1. ZnIn2Se2S2 (P1): r2SCAN+rVV10 11 component of the elastic stiffness tensor in Voigt notation 53.6 GPa, 12 component of the elastic stiffness tensor in Voigt notation 34.7 GPa, 13 component of the elastic stiffness tensor in Voigt notation 31.3 GPa, 22 component of the elastic stiffness tensor in Voigt notation 55.8 GPa, 23 component of the elastic stiffness tensor in Voigt notation 31.4 GPa, 33 component of the elastic stiffness tensor in Voigt notation 58.3 GPa